Computed values

- the reaction Ti(cyclo[CCHCHCHCH])(CH3)2(Cp)* → Ti(CH3)2(Cp)* + cyclo[CCHCHCHCH]* on Si/Ti-terminated C54-TiSi2(131) (axes a < b < c): harmonic transition-state theory on rev-vdW-DF2 (remark: this method missed its lab check on barriers) base-10 logarithm of the per-site reverse rate constant in s⁻¹ at 300 °C and unit coverages -12.1
- the reaction [CH3][N]1[SiH]2[N]([CH3])[C]12[CH3]* → cyclo[C(CH3)(NCH3)N(CH3)SiH]* on Ni/Si-terminated NiSi(010) (axes b < a < c): harmonic transition-state theory on RPBE//rev-vdW-DF2 (remark: it probably has a faster way to split; further bonds break past the saddle) log10 kr (s⁻¹) for the reverse reaction at 300 °C 13.1, log10 of the reactive sticking coefficient at 300 °C 0.0
- the reaction SiH2Cl2* → SiH2Cl* + Cl* on Ru/Si-terminated CsCl-type RuSi(110) precovered with 16.5 Ru per nm², 0.97 nm² cell: harmonic transition-state theory on r²SCAN+rVV10//rev-vdW-DF2 (remark: the same calculation in rev-vdW-DF2 missed its lab check on clean surfaces' barriers; the surface itself rearranges; the program warned about an electronic state; an adsorbed state may be short-lived; a lower path, on which other bonds change too, may exist; the path may rise further; only an estimate, as no saddle converged) base-10 logarithm of the per-site reverse rate constant in s⁻¹ at 300 °C and unit coverages -14.9
- BBr₃(a) → BBr₂(a) + Br(a) on the W(110) facet: harmonic transition-state theory on r²SCAN+rVV10//rev-vdW-DF2 (remark: the same calculation in rev-vdW-DF2 missed its lab check on barriers; the saddle is mainly another motion than the bond's breaking) base-10 logarithm of the per-site reverse rate constant in s⁻¹ at 300 °C and unit coverages -18.3